Calculated properties

1. trigonal BiSn₂Ag₆Ni₃ (P3m1): SG4 calculated band gap 0.00 eV
2. In3BP4 (Amm2), on the lattice of Ga3BP4: HSEsol calculated band gap 0.71 eV
3. VIrCoGe (P4mm): BLYP+SOC calculated band gap 0.00 eV
4. orthorhombic Al₅N₃PAs (C222): M06-SX calculated band gap 1.02 eV